With r²SCAN molecular dynamics, we obtain for one impact of a neutral 25 eV Ar atom on fluorinated (-111) surface of monoclinic HfO2, carrying 18.3 F per nm², after 2.3 exchanges per nm², each of an O for 2 F (normally incident, aimed 1.32 Å from F at height 1.0 Å and 0.56 Å from Hf at depth 0.5 Å, substrate temperature 0 K, depths relative to the highest substrate atom, negative above it) (remark: the total energy wasn't well conserved; one trajectory, not a mean) an E_kin,slab(t = 38.1 fs) of 9.04 eV, an E_kin,slab(t = 47.1 fs) of 8.40 eV, an E_kin,slab(t = 56 fs) of 6.74 eV, an E_kin,slab(t = 64.8 fs) of 5.88 eV, an E_kin,slab(t = 73.6 fs) of 5.76 eV and an E_kin,slab(t = 114.3 fs) of 5.85 eV.

Calculations on an isolated In atom adsorbed on the bare (101) facet of anatase TiO2 with HSE06//r²SCAN+rVV10 (remark: the same calculation in r2SCAN+rVV10 missed its lab check on barriers; the program warned about an electronic state) yield a minimum activation energy for surface diffusion by hopping of 0.388 eV and an E_a for hopping along the second-fastest diffusion direction of 0.851 eV.

Calculations on a Hf_{In}-V_{Ga} pair in monoclinic GaInO4Zn (P2/m) (with cation order, In site, 6×O, ⟨d⟩ = 2.19 Å, m = 0 μB (q = +2), 1 μB (q = +1), metastable structures for q = +2 and q = +1) with r²SCAN + one-dimensional multiphonon theory with HSE06 coupling (remark: the same atoms are lower as another defect; the spin is unsure; may be a broken-symmetry spin state; such values missed their lab check badly, and real capture can be far faster) yield a direct non-radiative multiphonon capture cross-section for holes at room temperature, defect initially in charge state +1 of 8.7e-20 cm².

With r²SCAN ΔSCF on r²SCAN+rVV10 geometries, we obtain for an N atom (in C2H6N; bonded to 2 C, and to Si of the surface) of reacted HfCp(NMe2)3 (split into C9H17HfN2 (on Ge) and C2H6N (on Si)) on buckled-dimer Si0.5Ge0.5(100)p(2×2) surface without adsorbates (adsorbed at a surface density of 0.82 × 10¹⁴ per cm²) (remark: not checked against measurements; one random arrangement of the alloy; other products may be lower) a core-level shift of N 1s, referenced to N bonded to 2 C and Hf in isolated HfCp(NMe2)3, mean of 3 such atoms of 0.18 eV, a ΔE_IS(N 1s) relative to N bonded to 2 C and Hf in gaseous HfCp(NMe2)3, averaged over 3 such atoms of 1.64 eV and a final-state effect in the N 1s core-level binding energy shift with respect to N coordinated to 2 C and Hf in gas-phase (C5H5)Hf(NMe2)3, averaged over 3 such atoms of -1.46 eV.

With DFT (r2SCAN), we obtain for an O atom (bonded to 2 In and 2 Zn; 3.39 Å from the defect) at interstitial H (charge +1; as a hydroxyl; nearest metals In at 2.6 Å, In at 2.7 Å, In at 3.0 Å, In at 3.1 Å and In at 3.1 Å) in amorphous In-Zn mixed oxide with a molar In-to-Zn ratio of 2:1 (remark: not checked against measurements; a learned potential made the glass; includes a lasting rearrangement of the glass; without the cell's charged background, about 0.2 eV higher per unit of positive charge; with the core hole its sign may differ) an O 1s binding energy shift in the initial-state approximation, relative to the O mean in the pristine film of 0.27 eV and an initial-state contribution to the O 1s binding energy shift, referenced to the same atom with no defect present of 0.16 eV.

Calculations on a Mg_{In}-Mg_{In} pair in c-In2O3 (defect charge -1, S = 1/2, In positions (6 × O, d_avg = 2.18 Å) and (6 × O, d_avg = 2.19 Å), ~C1 point symmetry) with DD-PBE0 on HSE06 geometries (remark: this charge is never the stable one) yield a total spin population on the In atoms of -0.01 electrons, a total spin population on the Mg atoms of -0.01 electrons and a total spin population on the O atoms of 1.02 electrons.

Calculations on the recoil ejection of F from the surface of (100)-oriented aluminum with 12.6 × 10¹⁴ fluorine atoms/cm² added to its bare surface (F recoil perpendicular to and away from the surface, outermost site, 2 F–Al surface bonds, cell area 1.27 nm², 0 K) with r²SCAN molecular dynamics (remark: not checked against measurements) yield an estimated final outward KE of ejected F following a recoil of 11.43 eV of 2.38 eV.

With rev-vdW-DF2//r²SCAN+rVV10, we obtain for restructured clean m-ZrO2(001) after substituting 2 Br for each of 5.6 O atoms per nm² (1.07 nm² surface cell) (remark: a rebuilt layer, which a real surface needn't reach) a shift of the vacuum level from the unmodified surface, relative to the potential deep in the slab of 0.59 eV.

Calculations on a Ge_{Ga}-N_{i} pair in hexagonal GaN (lowest-energy configuration for each charge state) with hybrid DFT (HSE06) (remark: the pair may not be bound; not checked against measurements) yield a (+2/+1) charge transition level above the VBM at -1.5% hydrostatic volume change of 1.110 eV, a (+2/+1) charge transition level above the VBM at +1.5% hydrostatic volume change of 1.169 eV, a thermodynamic transition level ε(+2/+1) relative to the valence band maximum under -2% biaxial strain in the (001) plane of 1.013 eV, a thermodynamic transition level ε(+2/+1) relative to the valence band maximum under +2% biaxial strain in the (001) plane of 1.109 eV, a defect level E(+2/+1) − E_v in the most stable orientation, uniaxially stressed along [100] to -1% strain of 1.064 eV and a defect level E(+2/+1) − E_v in the most stable orientation, uniaxially stressed along [100] to +1% strain of 1.083 eV.

Calculations on the reaction O-SiMe(NMe2)2* + H2O → O-SiMe(NMe2)(OH)* + HNMe2 (co-reactant's ligand exchange; following O-H* + SiMe(NMe2)3 → O-SiMe(NMe2)2* + HNMe2; the grafted Si is bonded to one O of the surface) on α-cristobalite SiO2(101) with a single-silanol density of 4.9 nm⁻² (1.63 nm² supercell) with r²SCAN+rVV10 (remark: not checked against measurements; the by-product is still bonded) yield a ΔE (separated reactants → adsorbed products, before desorption) of 0.06 eV.

Calculations on the reaction Ti(N(CH3)2)2Cl2* → Ti(N(CH3)2)Cl2* + N(CH3)2* on Al-terminated γ-TiAl(110) precovered with 7.3 Cl per nm² (surface cell area 1.37 nm²) with optB88-vdW//rev-vdW-DF2 (remark: the same calculation in rev-vdW-DF2 missed its lab check on clean surfaces' barriers; the layer has a lower arrangement that the search missed; the surface itself rearranges; counts from the reactant's rearranged layer; the top may be too high, as its layer is in a higher form than the reactant's; the search may have missed a lower arrangement of the layer; may include a further rebuilding of the surface; the layer is metastable; it binds differently on the clean surface) yield a ΔE_TS relative to the clean surface (gas-phase reference for both) of 1.60 eV.

With hybrid DFT (HSE06), we obtain for a Mg_{Al}-V_{Al} pair in wurtzite AlN (charge 0, spin 1, about Cs symmetry, nucleus: N with 2 Al at 1.85 Å and 1 Mg at 2.02 Å, 3.5 Å from the atom with the most spin) (remark: the ground state is unsure; may be spin-contaminated) a ¹⁴N A-tensor eigenvalue of smallest magnitude of 8.45 MHz, a ¹⁴N HFC principal value A_ii (second largest in magnitude) of 8.50 MHz, a ¹⁴N HFC tensor principal value of greatest magnitude of -45.1 MHz and a part of the ¹⁴N hyperfine constant a_iso due to core-electron spin polarization of 17.4 MHz.

With DFT (r2SCAN), we obtain for the antipolar Pbca phase of Hf0.5Zr0.5O2 with Y and Mo substituted on 12.5% and 6.25% of the cation sites, respectively (0 GPa, Hf13Zr13Y4Mo2O64 quasirandom supercell, single configuration) (remark: not checked against measurements) a smallest of the three pseudocubic lattice parameters of 5.063 angstrom, an intermediate pseudocubic lattice parameter of 5.109 angstrom and a longest pseudocubic lattice parameter of 5.272 angstrom.

Calculations on a Zn atom (bonded to 4 O; 3.53 Å from the defect) at an O vacancy with one H 2.7 Å away (charge -1; as H on metal; the missing O was bonded to 2 In and 2 Zn; the metals nearest to the vacant site are In at 1.7 Å, Zn at 1.9 Å, In at 2.0 Å, Zn at 2.7 Å and Ga at 3.6 Å) in a-In–Ga–Zn–O with cation ratio In:Ga:Zn = 5:1:6 with HSE06 on r²SCAN geometries (remark: such values missed their lab check; a learned potential made the glass; it may ionize in a larger cell; metals trap two of the electrons, and in HSE06 such forms are almost never as stable as charge +1; the sign means little, as η is near 1) yield a C_Q(⁶⁷Zn) of -26.9 MHz.

With r²SCAN on HSE06 geometries, we obtain for Ru_{Ge} in rutile GeO2 (P42/mnm) (charge +1, spin 3/2, about D2h symmetry, nucleus: O with 3 Ge at 1.87 to 1.92 Å, 4.41 Å from the atom with the most spin, mean of 8 alike) (remark: in a test radical the isotropic part was over 25% off the all-electron value) a ¹⁷O isotropic hyperfine coupling constant of -0.40 MHz and an axial component of the ¹⁷O hyperfine tensor, (A∥ − A_iso)/2 of -0.36 MHz.

With ωB97M-V/SMD//B3LYP-D4, we obtain for the aqueous cleavage of the Si-O bond of Si(OH)3-OSi(CH3)3 (a cluster model of a silylated oxide or low-k film) by water (helped by H3PO4) (3 further explicit waters, etchant at 1 mol/L, associative path) (remark: this method missed its lab check) an in vacuo electronic energy contribution to the free energy of activation at 25 °C of -22.9 kJ mol⁻¹, a continuum solvation term of the activation Gibbs energy ΔG‡ at 25 °C of 51.0 kJ mol⁻¹, a ΔZPE term of the free-energy barrier ΔG‡ at 25 °C of -2.5 kJ mol⁻¹, a ΔH‡_thermal (25 °C, excl. ZPE) of -0.8 kJ mol⁻¹ and an activation entropy term −TΔS‡ at 25 °C of 57.4 kJ mol⁻¹.

Calculations on Cr_{Hf} in ordered Hf0.5Zr0.5O2 (Pc) (polar orthorhombic phase, Hf and Zr in alternate (001) planes, charge -1, spin 3/2, about C1 symmetry, nucleus: Cr with 6 O at 1.94 to 2.21 Å, part of the defect and with the most spin) with r²SCAN on HSE06 geometries (remark: transition-metal guests' couplings missed their lab check; the orbital term is left out, and may be large; in a test radical the isotropic part was over 25% off the all-electron value) yield an A_iso(⁵³Cr) of 28.6 MHz and an axial part (A∥ − A_iso)/2 of the ⁵³Cr hyperfine tensor of 1.34 MHz.

With TASK, we obtain for interstitial H near the interface of SiO2 on the polar faces of 4H-SiC (model 3) (2.3 Å into the 4H-SiC from interface 2, the C face, (000-1), of 4H-SiC against SiO2, bonded to 1 C at charge +1, bonded to 3 Si at charge -1) (remark: one site in one model; shallow levels aren't counted; its depth differs with its charge) a stable charge state at the VBM of 4H-SiC of 1 e and a stable charge state for E_F at the 4H-SiC conduction band minimum of -1 e.

With r²SCAN+rVV10, we obtain for the band of the Ge-H stretch of GeH bonded to three Ge (2 modes per cell) beside the reacting site before the step Si2H6(g) → Si2H5* + H* (at two bonded surface atoms (bare Ge and bare Ge)) on otherwise H-passivated (110) surface of Ge (cell area 1.4 nm²) an intensity-weighted centroid of the harmonic frequencies of 2032 cm-1, a fundamental frequency in the Morse oscillator model of 1951 cm-1 and a harmonic wavenumber after deuteration (H → D) of 1447 cm-1.

With DFT (r2SCAN), we obtain for a B_{C}-O_{C} pair in 3C-CSi (3C polytype, charge +1, Cs symmetry, local vibrational mode: the only one, mainly a stretch of Si-B) (remark: may lie within the host's longitudinal optical band) a mode kinetic energy fraction on the defect B of 0.62, a mode KE fraction on one Si (1.85 Å from defect B) of 0.13 and an angular deviation from ⟨111⟩ of the motion of the boron atom in the defect of 26 °.

Calculations on the RuCl2(CO)3* fragmentation step giving RuCl2(CO)2* + CO* on a RuAl(110) slab with an Al/Ru mixed termination with rev-vdW-DF2 (remark: this method puts whole depositions too far uphill) yield a reaction energy relative to isolated adsorbed species, without coadsorbate interactions of -0.78 eV.

With DFT (r2SCAN), we obtain for a Cd_{In}-N_{P} pair in zinc-blende InP (charge -1, C3v symmetry, local vibrational mode: the 2nd highest of 2) a mode kinetic energy fraction on the defect N of 0.89 and an angular deviation from ⟨111⟩ of the motion of the nitrogen atom in the defect of 0 °.

With r²SCAN+rVV10, we obtain for CHF3 on the clean rutile SnO2(110) surface (associative (non-dissociative) adsorption at 0.78 nm⁻²) an E_def,surf of 0.05 eV, a molecular deformation energy on adsorption of 0.08 eV, an interaction energy of the deformed adsorbate and surface of -0.91 eV, a ΔE_c,nl on adsorption (nonlocal dispersion term) of -0.24 eV, a ΔZPE_ads of 0.02 eV and a maximum adsorbate vibrational wavenumber (harmonic approximation) of 3126 cm-1.

With DFT (r2SCAN), we obtain for H_i in a-In-Hf-O (In:Hf = 5:1) (q = +1, hydroxyl site: O coordinated by In (2.09 Å), In (2.24 Å), next O 1.92 Å away from H) (remark: a learned potential made the glass; this method's wavenumbers just missed their lab check) a ν_O-H (harmonic) of 3491 cm-1, an O–H bond length of 0.976 angstrom and a Bader charge of the hydrogen atom of 0.58 e.

With HSE06 on r²SCAN+rVV10 geometries, we obtain for a SrTiO3-based perovskite alloy with 1 Ca on the Sr sublattice and 1 Hf on the Ti sublattice per 8 formula units (single quasirandom configuration, fully relaxed at zero pressure) (remark: not checked against measurements; the perovskite cell's tilts and polarity may come from its cation order) an energy with respect to 0.875 SrTiO3 + 0.125 CaHfO3 in their perovskite phases of 66.0 meV per formula unit.

With PBEsol on r²SCAN geometries, we obtain for Zr on W's site in W2N (I41/amd) (remark: not checked against measurements; the host's order may not be its lowest) a Zr impurity formation energy, referenced to bulk Zr and bulk W of -2.21 eV.

Calculations on HfS2:Cl (space group P-3m1) with Cl substituting 2.08% of S, [Cl_S] = 6.2×10²⁰ cm⁻³ (ordered uncharged dopants in a bulk layered crystal, r2SCAN+rVV10-optimized lattice of the undoped material, spin-orbit effects ignored) with r²SCAN on r²SCAN+rVV10 geometries (remark: not checked against measurements) yield a calculated intrinsic band gap of the host material of 1.388 eV.

Calculations on reacted C2H4 (inserted into a surface Si-Si bond) on (2×1)-reconstructed Si(100) surface with one Si–NH2 and one Si–H per dimer, all Si–NH2 on the same side of the row (adsorbed at a surface density of 0.85 × 10¹⁴ per cm²) with r²SCAN on r²SCAN+rVV10 geometries (remark: other products may be lower) yield a change in the vacuum energy level from the adsorbate-free to the adsorbate-covered surface of -0.24 eV.

With PBE0-D3(BJ)/SMD//B3LYP-D4, we obtain for the B-O bond-breaking step in the etching of borosilicate glass by aqueous F⁻ (cluster model B(OH)2-OSi(OH)3) (4 additional explicit H₂O, etchant at 1 mol L⁻¹, associative reaction path) (remark: this method missed its lab check) a largest free energy barrier at 25 °C measured from the reactants or any preceding minimum of 64.0 kJ mol⁻¹ and a log10 of the per-bond transition state theory rate in s⁻¹ at 25 °C in 1 M etchant of 1.6.

With r²SCAN+rVV10 on rev-vdW-DF2 geometries, we obtain for an ordered monolayer of the thiol C6H5F9S (R-SH → RS* + ½ H2, R = 1H,1H,2H,2H-perfluorohexyl) on bare (111)-oriented gold surface (2.29 × 10¹⁴ molecules/cm², 1 per cell) (remark: this kind of calculation missed its lab check; without the metal adatoms that real thiolates bind; such changes were mostly too negative; without the herringbone reconstruction) a work-function modification Δϕ due to the coating of -0.19 eV.

Calculations on an interstitial Ir solute atom in hydrogenated amorphous silicon carbonitride SiCN:H (21% H) (q = +1, cell-to-cell mean) with DFT (r2SCAN) (remark: the glass is a bond-switching model; the guest binds to a flaw of the glass in some cells) yield a Q_Bader(Ir) at the initial minimum of the migration path of -1.12 e, a total spin magnetic moment at the initial NEB endpoint of 0.0 μB, a first-neighbor distance of Ir at the starting point of the migration path of 1.58 angstrom and a strain energy of the glass in the initial state of migration of 5.93 eV.

With optB88-vdW//rev-vdW-DF2, we obtain for the reaction Ru(dmbd)(CO)3* + O* → Ru(CH3C(CH2)C(CH2)CH2)(CO)3* + OH* on Ru(10-15) precovered with 5.9 O per nm² (1.69 nm² cell, dmbd: 2,3-dimethylbutadiene) (remark: the same calculation in rev-vdW-DF2 missed its lab check on clean surfaces' barriers; the search may have missed a lower arrangement of the layer; the clean surface was searched harder than the layer; it binds differently on the clean surface; the clean surface's cell may differ in width) a ΔE_TS relative to the clean surface (gas-phase reference for both) of 2.20 eV.